First-principles data

compound; system; functional; remark; result
N2H4 adsorbed on Ru(0001) precovered with 9.8 CO per nm²; 1.02 nm² cell; r2SCAN+rVV10//rev-vdW-DF2; the same calculation in rev-vdW-DF2 missed its lab check on clean surfaces; "adsorption energy (negative if bound) -2.50 eV; change in adsorption energy from the clean surface (positive if weaker) -0.59 eV"
Co(CH2CHCH2)(CO)3* on Co/Si-terminated CoSi(100) precovered with 5.1 I*/nm²; cell cross-section 1.56 nm^2; r2SCAN+rVV10//rev-vdW-DF2; "the same calculation in rev-vdW-DF2 missed its lab check on clean surfaces; the slab's lower magnetic state isn't used"; adsorption energy (negative if bound) -0.45 eV
(CH3)2NNH2 adsorbed on Mo(110) with a precoverage of 10.7 CO nm⁻²; cell cross-section 1.12 nm^2; optB88-vdW//rev-vdW-DF2; the same calculation in rev-vdW-DF2 missed its lab check on clean surfaces; "adsorption energy (negative if bound) -0.88 eV; change in adsorption energy from the clean surface (positive if weaker) 0.93 eV"
cyclo[C(CH2CH3)CH2CH2CH2CH] adsorbed on Al-terminated NiAl(100); -; optB88-vdW//rev-vdW-DF2; the same calculation in rev-vdW-DF2 missed its lab check; "adsorption energy (negative if bound) -1.80 eV; formation energy (against CH4(g) and H2(g)) 4.08 eV"
Al(CH3)2Cl adsorbed on Al/Sc-terminated Al3Sc(111) precovered with 3.0 (Cp) per nm²; 2.03 nm² cell; optB88-vdW//rev-vdW-DF2; "the same calculation in rev-vdW-DF2 missed its lab check on clean surfaces; the surface itself rearranges; may include a further rebuilding of the surface"; adsorption energy (negative if bound) -1.07 eV
CO-precovered (5.2 nm⁻²), Si-terminated NiSi2(111) with adsorbed Si2Cl6; cell cross-section 1.15 nm^2; RPBE//rev-vdW-DF2; the same calculation in rev-vdW-DF2 missed its lab check on clean surfaces; "adsorption energy (negative if bound) 0.47 eV; change in adsorption energy from the clean surface (positive if weaker) 0.09 eV"
AlHMe2 adsorbed on bare monoclinic ZrO2(-111); adsorbed as the whole molecule, 0.75 per square nanometre; ωB97M-V//r2SCAN+rVV10; "not checked against measurements; counts from the monomer, though the vapour can be largely dimers"; adsorption energy (negative if bound) -2.71 eV
ZrCl4 adsorbed on GaN(10-10), with one NH2 on each top Ga and one H on each top N; coverage 1.01 per nm², intact; HSE06-D3//r2SCAN+rVV10; not checked against measurements; adsorption energy (negative if bound) -2.58 eV
Si3H8 on CoSi2(111), Si-terminated, precovered with iPr-dad (0.7 nm⁻²); 1.49 nm² cell, iPr-dad: 1,4-diisopropyl-1,4-diazabutadiene; r2SCAN+rVV10//rev-vdW-DF2; the same calculation in rev-vdW-DF2 missed its lab check on clean surfaces; adsorption energy (negative if bound) -0.64 eV
CO adsorbed on an α-cristobalite SiO2(101) slab carrying 4.9 NH2 per nm²; adsorbed as the whole molecule, 0.61 per square nanometre; r2SCAN+rVV10; "not checked against measurements; the surface is metastable, as it has a lower form; at best metastable, as a reacted form is lower in r2SCAN+rVV10"; adsorption energy (negative if bound) -0.20 eV
PH3 on AlN(10-10) with every top Al capped by one NH2 and every top N capped by one H; adsorbed as the whole molecule, 1.08 per square nanometre; HSE06-D3//r2SCAN+rVV10; not checked against measurements; adsorption energy (negative if bound) -0.30 eV
SiH3CH3 on the Si-terminated RhSi(011) surface (MnP type, axes b < a < c) with a precoverage of 20.2 Rh per nm²; cell cross-section 1.58 nm^2; RPBE//rev-vdW-DF2; "the same calculation in rev-vdW-DF2 missed its lab check on clean surfaces; it may split as it lands"; "adsorption energy (negative if bound) -0.50 eV; change in adsorption energy from the clean surface (positive if weaker) -0.67 eV"
PH3* on bixbyite In2O3(111) fluorinated to 10.1 F per nm²; adsorbed as the whole molecule, 0.56 per square nanometre; rev-vdW-DF2//r2SCAN+rVV10; "not checked against measurements; electrons probably enter the slab's conduction band, so it's sensitive to the cell and method; a lower structure may have been missed; one of several forms of this termination"; adsorption energy (negative if bound) -0.93 eV
CF2 on anatase TiO2(001) after fluorination, bearing 4.7 terminal F per square nanometre; adsorbed as the whole molecule, 0.78 per square nanometre; ωB97M-V//r2SCAN+rVV10; "not checked against measurements; distant slab atoms move, so it may depend on the cell's size; the real surface's reconstruction is left out; at best metastable, as a reacted form is lower in r2SCAN+rVV10"; adsorption energy (negative if bound) -1.11 eV
CH3OH adsorbed on the (111) face of iridium already covered with 1.9 cyclopentadienyl ligands per square nanometer; cell cross-section 1.61 nm^2; rev-vdW-DF2; "this method missed its lab check on clean surfaces; the layer has a lower arrangement that the search missed"; adsorption energy (negative if bound) -0.55 eV
SiH3N(CH3)2 adsorbed on Si-terminated PtSi(011) (b < a < c) precovered with 6.3 Cl nm⁻²; cell cross-section 1.58 nm^2; RPBE//rev-vdW-DF2; the same calculation in rev-vdW-DF2 missed its lab check on clean surfaces; adsorption energy (negative if bound) 0.30 eV
AlH(CH3)2 on the Al/Co-terminated (110) surface of CoAl at an initial PF3 coverage of 3.3 nm⁻²; cell cross-section 0.91 nm^2; rev-vdW-DF2; "this method missed its lab check on clean surfaces; a pose with a barely broken bond is lower; an adsorbed state may be short-lived; only a state on top of the layer, and a chemisorbed one may have been missed; it may split as it lands"; adsorption energy (negative if bound) -0.39 eV
Ta(NMe2)5 adsorbed on aminated monoclinic HfO2(001), with 3.8 bridging NH2 and 3.8 bridging OH per nm²; adsorbed as the whole molecule, 0.95 per square nanometre; HSE06-D3//r2SCAN+rVV10; "not checked against measurements; the surface is metastable, as it has a lower form"; adsorption energy (negative if bound) -1.34 eV
HNMe2 adsorbed on Pt(111), with a quarter layer of O in fcc hollows (2×2); adsorbed as the whole molecule, 0.94 per square nanometre; vdW-DF2; not checked against measurements; adsorption energy (negative if bound) -1.09 eV
HBr adsorbed on Ge(111), with one Cl on each top Ge atom; coverage 0.80 per nm², intact; HSE06-D3//r2SCAN+rVV10; not checked against measurements; adsorption energy (negative if bound) -0.18 eV
Si3H8 adsorbed on Si-terminated tetragonal MoSi2(112) precovered with 14.5 F per nm²; 1.24 nm² cell; rev-vdW-DF2; "this method missed its lab check on clean surfaces; the surface itself rearranges; the layer rearranges into a lower form than its reference; may include a further rebuilding of the surface"; "adsorption energy (negative if bound) -0.59 eV; change in adsorption energy from the clean surface (positive if weaker) -0.04 eV"
HCN adsorbed on Si-terminated NbSi2(10-12) precovered with 2.0 N per nm²; 1.53 nm² cell; optB88-vdW//rev-vdW-DF2; "the same calculation in rev-vdW-DF2 missed its lab check on clean surfaces; the surface itself rearranges; the search may have missed a lower arrangement of the layer"; "adsorption energy (negative if bound) -2.08 eV; change in adsorption energy from the clean surface (positive if weaker) 0.04 eV"
CF3C(OH)=CHC(O)CF3 adsorbed on the bare GaAs(110) surface; adsorbed as the whole molecule, 0.74 per square nanometre; rev-vdW-DF2//r2SCAN+rVV10; the same calculation in r2SCAN+rVV10 missed its lab check; adsorption energy (negative if bound) -0.66 eV
Mo(CO)6 on pristine rutile-type SnO2(110); adsorbed as the whole molecule, 0.78 per square nanometre; ωB97M-V//r2SCAN+rVV10; "not checked against measurements; depends on the slab's thickness"; adsorption energy (negative if bound) -1.25 eV